Computed values

Formula; System; Functional; Remark; ΔE‡ relative to the adsorbed reactants [eV]; ΔE_overall (maximum of later-state minus earlier-state energy, incl. desorption) [eV]
hydroxylated α-cristobalite SiO2(101) (4.9 OH/nm², single silanols); etch step (*O)3Si(CH3) + Cl(g) → (*O)3Si(CH2•) + HCl(g) (Cl• taking H), 1.63 nm² cell; HSE06-D3(BJ)//r2SCAN+rVV10 with a CCSD(T) cluster correction; "this method missed its lab check on barriers; semilocal DFT tends to lower or remove radicals' barriers"; 0.04; 0.23